DFT results

According to r2SCAN, monoclinic CCoReSi₂Y₂ [#8] has a mean distance from the Re site to its first shell of neighbours of 1.888 Å.